Calculated properties

a-InGaZnO₄ (cooling rate 270 K/ps), O atom (neighbours Zn at 2.00 Å (which has 4 O), In at 2.04 Å (5 O), Ga at 2.04 Å (5 O), In at 2.33 Å (5 O); 2.92 Å from the defect) at an O vacancy (charge 0; the missing O was bonded to 2 In and 2 Zn; nearest metals Zn at 1.7 Å, In at 1.9 Å, In at 2.1 Å, Zn at 2.6 Å and Zn at 3.2 Å), 1 eV broadening, energies calibrated against the measured ZnO peak by LAK with a full core hole on r2SCAN geometries (remark: such values missed their lab check; a learned potential made the glass) => O K-edge XANES onset energy at σ = 0.25 Mb 530.87 eV, O K-edge XAS centroid (528–548 eV) 538.85 eV, O K-edge NEXAFS peak position (1st of 4) 533.8 eV, energy of the 2nd of 4 maxima in the oxygen K-edge X-ray absorption spectrum 535.1 eV, energy of the 3rd of 4 peaks in the O K-edge XAS spectrum 540.7 eV, O K-edge NEXAFS peak position (4th of 4) 545.9 eV